First-principles data

We ran DFT-PBE on NaZnSb (sodium zinc antimonide) (P63mc, No. 186) and found that its density is 4.97 g/cm³, its energy above competing phases is 9 meV/atom and its cohesive energy is 1.94 eV/atom.
We ran DFT-r2SCAN on ZnCsSbTeSe2 (Cmc21, No. 36) and found that its density is 5.09 g/cm³, its energy above competing phases is 28 meV/atom and its cohesive energy is 2.76 eV/atom.
When NeCoF3 (P4/mbm, No. 127) is calculated with r2SCAN+U, the density is 3.99 g/cm³ and the energy above competing phases is 35 meV/atom.
When TcAg2I6 (P-31m, No. 162) is calculated with r2SCAN+rVV10, the density is 6.18 g/cm³, the energy above competing phases is 51 meV/atom and the cohesive energy is 2.60 eV/atom.
We ran r2SCAN+U on BaLa3Cr3TiO12 (Pmmm) and found that its density is 6.61 g/cm³ and its energy above competing phases is 26 meV/atom.
When Li2Mn3Fe2O10 (Cm) is calculated with r2SCAN+U, the density is 4.44 g/cm³ and the energy above competing phases is 47 meV/atom.
We ran DFT-r2SCAN on TlMgCl3 (thallium magnesium chloride) (Pm-3m, No. 221) and found that its density is 4.52 g/cm³ and its cohesive energy is 3.32 eV/atom.
We ran r2SCAN+rVV10 on dolomite-type BaSnB2O6 and found that its density is 4.86 g/cm³, its energy above competing phases is -5 meV/atom and its cohesive energy is 6.20 eV/atom.